Simulation summary

TASK on r2SCAN geometries gives InGaZnO4 in the R3m structure with 11.1% Ge occupancy of the Zn positions (dopant density 1.4×10²¹ cm⁻³) (Ga/Zn layer-ordered crystal, periodic neutral dopants, pristine r2SCAN cell, no SOC) (remark: the same calculation in HSE06 missed its lab check) a calculated change in E_g with doping (host-like valence edge to host-like conduction edge) of -0.090 eV.
ωB97M-V//ωB97X-D3(BJ) gives gaseous SiCl2(NHtBu)⁺ (cation of: (tert-butylamido)dichlorosilicon) a spin multiplicity of the lowest electronic state of 1.
LAK on r2SCAN geometries predicts that an O atom (bonded to 1 In and 2 Zn; 2.31 Å from the defect) at an O vacancy (charge +2; the missing O was bonded to 1 In and 1 Ga; nearest metals In at 2.4 Å, Ga at 2.5 Å, In at 3.0 Å, Ga at 3.3 Å and Zn at 3.3 Å) in underdense amorphous InGaZnO4 of density 4.75 g/cm³ (remark: such values missed their lab check; a learned potential made the glass; includes a lasting rearrangement of the glass) has a ¹⁷O quadrupolar coupling constant C_Q of 4.06 MHz.
ωB97X-D3(BJ) gives the gas-phase protolysis SiHCl3 + HI → SiCl3I + H2 a Δ_rS(298 K, 1 bar) of -27.7 J/(mol K) and a zero-point vibrational energy contribution to the heat of reaction of -8.1 kJ/mol.
r2SCAN meta-GGA gives substitutional Ni on the Rh site at the (111) intrinsic stacking fault in Rh (space group Fm-3m) a Bader charge of Ni at the site nearest the fault plane of 0.26 e, a nearest-neighbor distance of Ni on the site nearest the fault plane of 2.665 angstrom, a nickel Bader net charge away from the fault (bulk-like site) of 0.26 e, a shortest interatomic distance to Ni at a site far from the fault of 2.668 angstrom and a ΔV_rel at a site remote from the fault plane of -2.4 Å³.
ωB97M-V/SMD//B3LYP-D4 with no outer waters gives [Bi(C3H4N2)(OH)(H2O)5]²⁺(aq) (distorted pentagonal bipyramidal, singlet, ligand bound by 1 ring N, protonated at ring N; ligand, in any protonation state: imidazole) an E_HOMO of -9.495 eV, a LUMO energy level (E_LUMO, potentially a diffuse state) of 0.511 eV, an implicit solvation energy of -866.5 kJ/mol and a dipole moment in the center-of-mass frame of 12.78 D.
r2SCAN+rVV10 predicts that a bilayer of α-In2Se3 (fourfold side up) on α-In2Se3 (fourfold side down) midway between AbBcA BaCcB and AbBcA CbAaC stacking (out-of-plane pressure of 2 GPa, stacking labeled bottom to top, anions in uppercase) (remark: not checked against measurements; a layer's own planes slip at some shifts, so it may keep its form only by symmetry) has an energy (enthalpy) relative to AbBcA BaCcB stacking of 45.07 meV per unit cell and an interlayer distance between facing atomic planes of 2.901 angstrom.
transition-state theory on ωB97M-V//r2SCAN+rVV10 predicts that the reaction Hf(NMe2)4 → HfC8H24N4(H2)* (in which the surface's O-H bond parts, with what it took from the surface in brackets; Hf(NMe2)4 = tetrakis(dimethylamido)hafnium) at a full inhibitor layer of bis(dimethylamino)dimethylsilane (bound by SiMe2(NMe2)2 + H* → SiC4H12N* + C2H7N; 3.1 per nm²), less one molecule per cell, on a-Ta2O5 (4.7 OH/nm²) (1.27 nm² supercell, gas pressure 10 Pa) (remark: not checked against measurements; a lower path may exist; from a constrained structure, not a true saddle; one patch of a glass that a learned potential made; the slab has a lower form; with estimated vibrations) has a log10(k/s⁻¹) from the adsorbed state at 250 °C of 0.0.
HISS gives V_O in amorphous In-Ga-O (In:Ga = 3:1 at. ratio) (E_F at CBM, ½O2 as reference state, 180-atom structure no. 5) (remark: a learned potential made the glass; not checked against measurements; corrected for the glass's own relaxation) a site-minimum formation energy, charge +2 of 1.71 eV.
ωB97X-D3(BJ) gives gaseous CrCl⁻ (septet, anion of: chromium monochloride) (remark: a ground state's spin is unsure) a Hirshfeld charge on Cr of -0.44 e, a Hirshfeld charge on Cl of -0.56 e, a spin population (Hirshfeld) of the chromium atom of 5.89 and a spin population (Hirshfeld) of the chlorine atom of 0.10.
transition-state theory on HSE06-D3(BJ)//r2SCAN+rVV10 gives the reaction [C4H12NSi]* + Ru(C6H6)(chd) → [C4H12NSi]Ru(C6H6)* + chd (Ru(C6H6)(chd) = (benzene)(1,3-cyclohexadiene)ruthenium) at a full inhibitor layer of bis(dimethylamino)dimethylsilane (bound by SiMe2(NMe2)2 + H* → SiC4H12N* + C2H7N; 2.1 per nm²) on amorphous SiO2 with 4.1 OH per nm² (1.45 nm² cell, gas at 10 Pa) (remark: not checked against measurements; from a constrained structure, not a true saddle; one patch of a glass that a learned potential made; the separated products may be too high; the slab has a lower form; the true top may be higher; with estimated vibrations) a log₁₀ of the net reaction rate per surface site (s⁻¹) at 150 °C, side reactions ignored of -33.8, a log₁₀ of the net reaction rate per surface site (s⁻¹) at 250 °C, side reactions ignored of -27.6 and a log₁₀ of the net reaction rate per surface site (s⁻¹) at 350 °C, side reactions ignored of -23.4.
ωB97M-V/C-PCM//B3LYP-D4 gives the aqueous cleavage of the Si-O bond of SiF3-OGe(OH)3 (a cluster model of SiGe's oxide) by OH⁻ (3 further explicit waters, etchant at 1 mol/L, associative path) (remark: this method missed its lab check) a ΔG(separated reactants → reactant complex) at 25 °C of -27.9 kJ/mol, a Gibbs free energy of the first transition state (Si-O bond formation and H transfer) relative to the separated reactants at 25 °C of -15.7 kJ/mol, a G(first intermediate, adduct) − G(separated reactants) at 25 °C of -98.9 kJ/mol, a ΔG‡(TS2) with respect to the separated reactants for Si–O bond formation at 25 °C of -64.0 kJ/mol, a G_rel of intermediate 2 (adduct, 25 °C, reference: reactants at infinite separation) of -62.0 kJ/mol and a ΔG(separated reactants → TS3) at 25 °C with 3 H transfers in TS3 of -31.8 kJ/mol.
transition-state theory on rev-vdW-DF2//r2SCAN+rVV10 predicts that the reaction [C5H5N]* + Ru(tmm)(CO)3 → [C5H5N]Ru(tmm)(CO)2* + CO (Ru(tmm)(CO)3 = tricarbonyl(trimethylenemethane)ruthenium) at a full inhibitor layer of pyridine (bound by pyridine → pyridine*; 2.5 per nm²) on bare Ru(0001) (1.57 nm² cell, gas at 10 Pa) (remark: not checked against measurements; an unconfirmed saddle; with estimated vibrations) has a log₁₀ of the net reaction rate per surface site (s⁻¹) at 150 °C, side reactions ignored of -15.9, a log₁₀ of the net reaction rate per surface site (s⁻¹) at 250 °C, side reactions ignored of -13.1 and a log₁₀ of the net reaction rate per surface site (s⁻¹) at 350 °C, side reactions ignored of -11.1.
optB88-vdW//rev-vdW-DF2 predicts that the reaction cyclo[CH2CH2CHCHCH]* → CpH* + H* on Si-terminated C49-TiSi2(021) (axes a < c < b) (remark: the same calculation in rev-vdW-DF2 missed its lab check) has a transition-state energy relative to the adsorbed reactant of 1.08 eV.
transition-state theory on rev-vdW-DF2//r2SCAN+rVV10 gives the reaction HfCl4 → HfCl3* + Cl* on non-crystalline Al2O3 with an areal fluorine density of 7.2 atoms nm⁻² (1.11 nm² supercell, gas pressure 10 Pa) (remark: this method missed its lab check on sticking probabilities; an unconfirmed saddle; includes a rearrangement of the surface; one patch of a glass that a learned potential made; the slab has a lower form; with estimated vibrations) an Arrhenius activation energy for reaction from the adsorbed state (250 °C) of 0.23 eV, a log10(k/s⁻¹) from the adsorbed state at 250 °C of 10.7 and a log10 of forward reaction events per site per second at 250 °C, disregarding the reverse reaction of 4.1.
rev-vdW-DF2 predicts that Ta in place of one Ir atom 4.4 Å below the Ir(111) surface has a height h of Ta above the top atoms of the bare surface of -4.38 angstrom, an off-site relaxation distance of tantalum of 0.02 angstrom, a nearest Ta–Ir separation of 2.71 angstrom, a Bader charge on Ta of 1.57 e and a maximum displacement of the host atoms of 0.06 angstrom.